First-principles data

We ran rev-vdW-DF2 on the reaction Mo(CH3NCH2)* → Mo* + CH3NCH2* on Si-terminated tetragonal MoSi2(112) (remark: this method puts whole depositions too far uphill) and found that its reaction energy with each species adsorbed separately is 0.83 eV. When initially bare rutile-phase TiO2(110) with O replaced by F (2 F per O) at an areal density of 0.9 O nm⁻² (1.15 nm² cell) is calculated with r²SCAN+rVV10 (remark: a rebuilt layer, which a real surface needn't reach; sensitive to the slab's thickness), the change in vacuum level on surface modification, aligned to the potential in the slab interior is 0.30 eV. We ran r²SCAN+rVV10//rev-vdW-DF2 on the elementary step Rh(CH2CHCH2)3* + H* → Rh(CH2CHCH2)2* + CH3CHCH2* on Rh(211) (remark: this method puts whole depositions too far uphill; the slab's lower magnetic state isn't used) and found that its reaction energy with each species adsorbed separately is -0.82 eV. When an F atom (bonded to Ti; one of 2 alike) of intact adsorbed TiF4 on hydroxylated α-Al2O3(0001) slab carrying 15.3 bridging OH groups per square nanometer of surface (coverage 0.73 per nm²) is calculated with r²SCAN ΔSCF on r²SCAN+rVV10 geometries (remark: its lab check passed, but had no case like this), the BE(F 1s) relative to E_vac of the surface prior to adsorption (single-line experimental calibration) is 689.48 eV. When a random distribution of interstitial hydrogen in Ta (#229) (3.0 per 100 lattice sites) is calculated with GGA-PBEsol, the minimum H–H nearest-neighbor distance is 2.57 Å, the minimum H–Ta nearest-neighbor distance is 1.90 Å and the minimum Ta–Ta nearest-neighbor distance is 2.76 Å. When the band of the bend of OH bonded to Si (mixed with the Si-O stretch of OH bonded to Si; motion of the slab's own bonds; the higher in wavenumber of 2 such; one mode per cell) at the reacting site after the step O-H* + O-SiMe2(NMe2)* → (O)2SiMe2* + HNMe2 (earlier: SiMe2(NMe2)2 binds at O-H and loses NMe2 as HNMe2) on OH-terminated amorphous SiO2 (4.1 OH nm⁻²) (1.5 nm² cell) is calculated with r²SCAN+rVV10 (remark: one small patch, and a learned potential made the glass; the product may have lower forms), the contribution of the assigned motion to the band is 36 %. When a neutral Mn atom interacting with a neutral Re atom in vacuum (lowest electronic state found, relative to the separate atoms) is calculated with scalar-relativistic MP2 (remark: not checked against measurements; lacks spin-orbit coupling, which matters here; far from CCSD(T), as second order isn't enough), the interaction potential at an internuclear distance of 1.2 Å is 39.99 eV, the interaction potential at an internuclear distance of 1.3 Å is 20.81 eV, the interaction potential at an internuclear distance of 1.4 Å is 7.569 eV, the interaction potential at an internuclear distance of 1.5 Å is 0.474 eV and the interaction potential at an internuclear distance of 1.8 Å is 4.334 eV. We ran PBEsol (partly with r²SCAN force constants) + T-matrix and Boltzmann transport on As replacing B in zincblende BN (neutral) (remark: the same calculation in r2SCAN missed its lab check; from a small supercell, whose images affect the defect strongly) and found that its phonon thermal conductivity at 300 K and a defect density of 1 × 10¹⁷ cm⁻³ is 863 W/(m·K), its lattice thermal conductivity (LTC) with 1 × 10^18 defects/cm^3 at T = 300 K is 818 W/(m·K), its κL at 300 K with 1 × 10¹⁹ defects/cm³ is 614 W/(m·K), its lattice contribution to the thermal conductivity at 300 K with 1 × 10²⁰ defects per cm³ is 269 W/(m·K) and its phonon thermal conductivity at 300 K and a defect density of 1 × 10²¹ cm⁻³ is 81.6 W/(m·K). We ran HSE06 on Ir on Ga's site in wurtzite GaN (P63mc) (net spin 1 μB at charge +1 and 2 μB at charge 0) (remark: such energies were too low in their lab check) and found that its vertical photoluminescence energy for electron capture at charge +1 is 0.69 eV, its E_abs for electron photoemission to the conduction band from q = 0 (vertical) is 1.90 eV, its photon energy of vertical emission on hole capture at charge 0, if radiative is 1.31 eV and its vertical excitation energy from the VBM to the defect level, initial charge state +1 is 2.53 eV. We ran ωB97M-V/SMD//B3LYP-D4 on the aqueous reaction of OH⁻ and N(CH3)4⁺ with Si(NH2)3-NHSiH3 (a model cluster for Si3N4) that breaks the Si–N bond (3 further explicit waters, etchant at 1 mol/L, its parts already together, associative path) (remark: this method missed its lab check) and found that its complexation free energy at 25 °C (reactant complex minus separated reactants) is 25.3 kJ mol⁻¹, its ΔG_TS1 relative to the sum of the isolated reactants (Si–O bond making, T = 25 °C) is 71.6 kJ mol⁻¹, its relative free energy ΔG of the adduct IM1 at 25 °C (separated reactants taken as zero) is 32.6 kJ mol⁻¹, its free energy of the hydrogen-transfer transition state TS2 with respect to the isolated reactants at 25 °C is 33.5 kJ mol⁻¹, its ΔG of the second intermediate vs. separated reactants (adduct, 25 °C) is 15.6 kJ mol⁻¹ and its free energy of adduct intermediate IM3 with respect to the isolated reactants at 25 °C is 63.8 kJ mol⁻¹. We ran PBEsol on r²SCAN geometries on interstitial Cu in amorphous Ru46W28N26 (relaxed from the largest voids, mean over sites) (remark: not checked against measurements; a learned potential made the glass; the glass settled further at some sites) and found that its dissolution energy relative to bulk Cu is 0.27 eV. We ran PBEsol on r²SCAN geometries on Co replacing Al in ScAl3 (#221) (remark: not checked against measurements) and found that its defect formation energy of dissolved Co, chemical potentials fixed by bulk Co and bulk Al is 0.11 eV. We ran HSE06 on r²SCAN+rVV10 geometries on monoclinic (P21/c) ZrO2 with Sc on 3.12% of the cation sites and Nb on 3.12% of the cation sites (stress-free, one quasi-random Zr30ScNbO64 cell) (remark: not checked against measurements) and found that its energy referenced to the polar Pca21 structure is -62.5 meV per formula unit. We ran ωB97M-V/SMD//B3LYP-D4 on the Si-H cleavage reaction between the F⁻ anion and silicon in aqueous media (cluster model: SiH(SiH3)2-H) (1 further explicit water, etchant at 1 mol/L, associative path) (remark: this method missed its lab check; with so few waters the separated reactants lie too high, so the etchant seems too reactive) and found that its electronic energy of the reactant complex relative to the isolated reactants is -24.6 kJ mol⁻¹, its electronic energy change from the separated reactants to the first transition state (forming the Si-F bond) is -17.5 kJ mol⁻¹, its ΔE_elec of the intermediate (adduct) vs. separated reactants is -28.9 kJ mol⁻¹, its ΔE‡_elec (separated reactants → TS2, Si–H bond rupture with H transfer) is 58.2 kJ mol⁻¹ and its electronic energy of the post-reaction complex with respect to the separated reactants is -67.1 kJ mol⁻¹. When Y replacing Zr in ZrHfO4 (#2) (an ordered alloy, in the growth that favours it most, with chemical potentials relative to the elements of -8.3 eV for Y and -9.04 eV for Zr) is calculated with r²SCAN with HSE06 band edges + a polaron self-interaction correction (remark: not checked against measurements), the formation energy at the VBM for charge state 0 is 1.97 eV. We ran transition-state theory on optB88-vdW//r²SCAN+rVV10 on the reaction O-H* + MoF6 → O-MoF5* + HF on a-WO3 surface (4.1 OH nm⁻²) representing the native oxide of tungsten (1.46 nm² cell, gas at 10 Pa) (remark: r2SCAN+rVV10 missed its lab check on sticking probabilities; an upper limit; one patch of a glass that a learned potential made; with estimated vibrations) and found that its log10 of net reaction events per site per second at 150 °C, disregarding competing reactions is -5.1, its log10 of net reaction events per site per second at 250 °C, disregarding competing reactions is -4.2, its log10 of net reaction events per site per second at 350 °C, disregarding competing reactions is -3.6 and its log10 of net reaction events per site per second at 450 °C, disregarding competing reactions is -3.2.